Computed values

[DFT (LDA)] ordered BaSe0.8Te0.2 in I4/m, No. 87 (remark: doubtful): electron effective mass m* = 0.41 mₑ
[DFT (LDA)] BeZnGe2P2As2 in P1 (remark: doubtful): electron effective mass m* = 0.22 mₑ
[MVS] GaAl2P2Sb in Imm2, No. 44: electron effective mass m* = 0.28 mₑ
[TASK] ordered In0.6Al0.4P in I-4m2, No. 119: electron effective mass m* = 0.28 mₑ
[DFT-PBEsol] CaSr3S4 in P4/mmm (remark: doubtful): electron effective mass m* = 0.41 mₑ
[DFT-HSE06] In4GaAl3As8 in I-4m2: electron effective mass m* = 0.08 mₑ
[HSE12s] ordered Ca2AsCl0.5Br0.5 in P2/m, No. 10: electron effective mass m* = 0.33 mₑ
[DFT-r2SCAN] Ga4BSb5 in Imm2, No. 44 (remark: doubtful: the gap is so narrow that the bands may be inverted): electron effective mass m* = 0.04 mₑ
[DFT-r2SCAN] KSrBiBr6 in P312, No. 149: electron effective mass m* = 1.05 mₑ
[r2SCAN+rVV10] CsTaTeO6 in P312: electron effective mass m* = 0.65 mₑ
[LAK] ordered HgSn0.5Ge0.5P2 in I-4, No. 82: electron effective mass m* = 0.05 mₑ
[DFT (LDA)] Te2P2Se in R-3m, No. 166 (remark: doubtful: the gap is so narrow that the bands may be inverted): electron effective mass m* = 0.07 mₑ
[SCAN+rVV10] ordered SnSe1.75S0.25 in R3m, No. 160: electron effective mass m* = 0.33 mₑ
[r2SCAN+rVV10] Sn6As5P in Cm, No. 8 (remark: doubtful: the gap is so narrow that the bands may be inverted): electron effective mass m* = 0.08 mₑ
[optPBE-vdW] BeZnSn2N4 in I-4: electron effective mass m* = 0.09 mₑ
[vdW-DF3-opt2] SrCaMgAsSb in Cmc2_1, No. 36: electron effective mass m* = 0.29 mₑ